Simulation summary

reaction Ru(CH3C(O)CHC(CH2)O)(acac)(CO)2* → Ru(acac)(CO)2* + CH3C(O)CHC(CH2)O* on Ru(0001) precovered with 15.7 Si per nm², 1.59 nm² cell, acac: acetylacetonate; r²SCAN+rVV10//rev-vdW-DF2 (remark: this method puts whole depositions too far uphill; an adsorbed state may be short-lived; the search may have missed a lower arrangement of the layer); energy of reaction with all species adsorbed separately -2.23 eV
single Cu impurity atom in densified SiO2 glass, charge 0, mean over cells' lowest sites; DD-PBE0 on r²SCAN geometries (remark: not checked against measurements; the glass is a bond-switching model); solution energy with a gas-phase Cu atom as reference 0.21 eV
Al(iPr-amd)Cl2/NiAl(110) (Al/Ni termination), iPr-amd: N,N'-diisopropylacetamidinate; r²SCAN+rVV10//rev-vdW-DF2 (remark: the same calculation in rev-vdW-DF2 missed its lab check on binding energies); adsorption free energy in the harmonic approximation at 200 °C and 10 Pa 0.37 eV; adsorption free energy in the harmonic approximation at 300 °C and 10 Pa 0.70 eV; adsorption free energy in the harmonic approximation at 400 °C and 10 Pa 1.02 eV
gaseous tetraethoxotitanium (Ti(OEt)4), O atom (bonded to C and Ti; one of 4 alike), isolated molecule; r²SCAN on r²SCAN+rVV10 geometries; O Bader charge (ground state) -1.17 e; Bader charge of O with the core hole (hole charge included) -0.69 e; highest minus lowest initial-state O 1s core-level shift (CLS) among like atoms 0.34 eV
Lu2Pd2In (space group P4/mbm), r2SCAN structure; PBEsol; ⟨vF⟩ 5.33 ×10⁵ m/s
clean Rh(111) surface, Cl atom (bonded to Ti, and to 2 Rh of the surface; one of 2 alike) of intact adsorbed TiCl4, coverage 1.01 per nm²; RPBE ΔSCF on r²SCAN+rVV10 geometries (remark: its lab check passed, but had no case like this); Cl 2p3/2 binding energy (referenced to the Fermi level, calibrated to one measured line) 198.73 eV
SiCl(CH3)3 + AlCl3 → SiCl2(CH3)2 + Al(CH3)Cl2 TS (ligand exchange, gas phase), singlet path; ωB97X-D3(BJ); d(Si–C) of the breaking bond 2.58 Å; Mayer bond order of the breaking Si–C bond 0.34; d(Al–Cl) of the breaking bond 2.23 Å; Mayer bond order of the breaking Al–Cl bond 0.72; r(Si–Cl) for the bond being formed 2.42 Å; BO_Mayer(Si–Cl) of the forming bond 0.55
the reaction AlCpCl* → AlCl* + (Cp)* on Al-terminated Al3Ta(110); optB88-vdW//rev-vdW-DF2 (remark: the same calculation in rev-vdW-DF2 missed its lab check); activation barrier relative to the adsorbed reactant 0.71 eV
hydroxylated m-HfO2(-111) with terminal and bridging OH coverages of 2.3 and 2.3 nm⁻², Cl atom (in Cl3Zr; bonded to Zr, and to Hf of the surface; one of 2 alike) of reacted ZrCl4 (split into Cl3Zr (on Hf and O) and Cl (on Hf)), coverage 0.76 per nm²; r²SCAN+rVV10 (remark: other products may be lower); chlorine–zirconium bond length 2.47 Å; Cl(adsorbate)-Hf(surface) bond distance 2.79 Å; vertical distance above the highest heavy atom of the adsorbate-free surface 0.9 Å
α-quartz SiO2 (space group P3221), Ga on Si's site, charge +1, spin 1, about C1 symmetry, nucleus: O with 2 Si at 1.59 to 1.64 Å, 2.56 Å from the atom with the most spin; PBEsol on HSE06 geometries (remark: HSE06, which gave the structure, may spread the hole too far); isotropic hyperfine parameter a for ¹⁷O -0.33 MHz; ¹⁷O anisotropic hfi parameter (A∥ − a)/2 -4.52 MHz; CQ(¹⁷O) -4.80 MHz; spin density integrated over the atom's Voronoi cell 0.057 electrons
the gas-phase reaction As(OH) → As + OH; a collision-limit estimate on ωB97M(2)//PBE0-D3(BJ) (remark: not checked against measurements); log10 of an upper bound on the high-pressure rate constant in s⁻¹ at 200 °C -19.6; log10 of an upper bound on the high-pressure rate constant in s⁻¹ at 300 °C -13.5; log10 of an upper bound on the high-pressure rate constant in s⁻¹ at 400 °C -9.2
bare Mo(110), reaction MoCl5 → MoCl4* + Cl* at a full inhibitor layer of ethanethiol (bound by EtSH → C2H5S* + ½ H2; 5.9 per nm²), 1.54 nm² cell; r²SCAN+rVV10 (remark: the inhibitors move aside, over an unknown barrier); Bader net atomic charge of the reacting Cl at the saddle point -0.62 e
fcc Cu(111) / 7 atomic planes of Ta-terminated WC-type TaN(0001) / fcc Cu(111) junction, listed from the bottom up, matched at 4:3:4 surface cells, strained by up to 0.4%, each crystal's close-packed rows turned from the last one's by 30° then 30°, the two leads twinned; r²SCAN (remark: this method missed its lab check; an idealized interface; it has moments that may be an artifact); adhesion energy per unit area at the upper Cu/TaN interface 3.85 J/m²
clean GaN(10-10), reaction NH2N(CH3)2(g) → NH2* + N(CH3)2* (dissociative adsorption; NH2 goes to the N atom and N(CH3)2 to the Ga atom) at two top atoms that surface each other across a trough (bare Ga and bare N), 1.32 nm² cell; r²SCAN+rVV10; d(N–N) at the TS (bond formed) 1.91 Å; d(N–Ga) at the TS (bond formed) 1.98 Å; R(N-N) in the transition-state geometry, bond broken 2.05 Å; lower bound on ν_imag at the transition state 383 cm-1
InGaZnO4 (amorphous, 6.9 surface OH per nm²), Si atom (bonded to 2 H and 2 Cl, and to O of the surface) of intact adsorbed SiH2Cl2, coverage 0.86 per nm²; HSE06 ΔSCF on r²SCAN+rVV10 geometries (remark: not checked against measurements; one small patch, and a learned potential made the glass; the surface is metastable, as it has a lower form; at best metastable, as a reacted form is lower); Si 2p3/2 XPS chemical shift vs. Si bonded to 2 H and 2 Cl in SiH2Cl2 vapor -1.66 eV
Si(100)-(2×1):H with one H per dimer atom, etch step F2(g) → F (on a further Si) + F (on the site's own Si), with the surface's Si-Si (the named bond) parted (the first reaction of F2 near the Si-Si back bond of (*O)(*Si)(*SiH)SiH; O inserted in one of its back bonds), 1.18 nm² cell; HSE06-D3(BJ)//r²SCAN+rVV10 (remark: its k-points omit Γ, so the gap may be too wide); calculated band gap of the thin slab before the reaction step, including surface states 2.29 eV; E_HOMO − E_vac of the slab before reaction -5.59 eV; E_LUMO − E_vac of the slab before reaction -3.31 eV; calculated band gap of the thin slab with adsorbed products, including surface states 1.03 eV
CH2CHCHO* → CHCHCHO* + H* on Cu(111); rev-vdW-DF2 (remark: not checked against measurements); energy of reaction with all species adsorbed separately 0.55 eV
SiH2F2 adsorbed on Si-terminated ZrSi2(021) (axes c < a < b); rev-vdW-DF2; shortest Si–Zr bond length between adsorbate and surface 3.31 Å; shortest H–Zr bond length between adsorbate and surface 2.10 Å; d(F–Si) in the adsorbate 1.60 Å; length of the longest Si-H bond within the adsorbed species 1.52 Å
aqueous [Cu(C2H6O7P2)(H2O)3], square pyramidal, doublet, ligand bound by 2 phosphoryl O, protonated at alcohol O and phosphoryl O ×2; ligand, in any protonation state: 1-hydroxyethane-1,1-diphosphonate; ωB97M-V/SMD//B3LYP-D4 with no outer waters; HOMO level -9.721 eV; LUMO level (possibly a diffuse orbital) -0.806 eV; ΔG_solv (implicit solvent) -230.6 kJ/mol; electric dipole moment (μ) 17.37 D
rocksalt MgO, Ni substitutional on Mg, neutral, 2 unpaired electrons, 1e20 defects/cm³; HSE06 (partly with r²SCAN force constants) + T-matrix and Boltzmann transport (remark: the same calculation in r2SCAN missed its lab check; leaves out scattering by the defect's spin or reorientation); decrease in the lattice contribution to the thermal conductivity at 300 K 14 %; increase in inverse thermal conductivity at 300 K 3.0 m K/kW
Ge (space group Fd-3m), knocked-on germanium atom, bonded to 4 Ge, 144-atom cell at 0 K, kicked along [-1 0.19 0], 47° from pointing at a bonded neighbour, on a line that passes 1.5 Å from the Ge atom 4.5 Å ahead, one trajectory after a recoil of 20.6 eV; r²SCAN molecular dynamics; potential energy relative to the perfect crystal at 58.25 fs 11.15 eV; potential energy relative to the perfect crystal at 89.33 fs 12.41 eV; potential energy relative to the perfect crystal at 131.09 fs 14.92 eV; potential energy relative to the perfect crystal at 200.33 fs 16.66 eV; potential energy relative to the perfect crystal at 301.17 fs 12.83 eV; potential energy relative to the perfect crystal at 446.43 fs 12.26 eV
K_i in amorphous Si3N4, charge +1, Fermi level at mid-gap, mean over cells' lowest sites; DD-PBE0 on r²SCAN geometries (remark: not checked against measurements; a learned potential made the glass; the guest binds to a flaw of the glass in some cells; the glass settled further in some cells); solution energy with a gas-phase K atom as reference -1.41 eV
Si3N4(0001) (β phase, clean surface), band of the antisymmetric C-H stretch of CH3 bonded to N (the higher in wavenumber of 2 such; 4 modes per cell) at the reacting site after the step Hf(NEtMe)4 → Hf(NEtMe)3* + NEtMe*, 1.5 nm² cell; r²SCAN+rVV10 (remark: such values missed their lab check in r2SCAN+rVV10; the product may have lower forms); intensity-weighted centroid of the harmonic frequencies 3078 cm-1; anharmonic frequency (Morse estimate) 2946 cm-1; ω_harm (D in place of H) 2278 cm-1
Si-O bond breaking by H3PO4 (aqueous, SiO_xN_y cluster model Si(NH2)3-OSiH3), 3 further explicit waters, etchant at 1 mol/L, associative path; ωB97M-V/SMD//B3LYP-D4 (remark: this method missed its lab check; probably overstates the barrier, as another protonated group would leave first); largest free energy barrier at 25 °C measured from the reactants or any preceding on- or off-pathway minimum 115.6 kJ/mol; common logarithm of the transition-state theory (TST) rate per bond per second in 1 molar etchant at 25 °C -7.5; log_10 of the second-order transition-state theory rate constant per bond in M⁻¹ s⁻¹ (25 °C, dilute limit) 8.7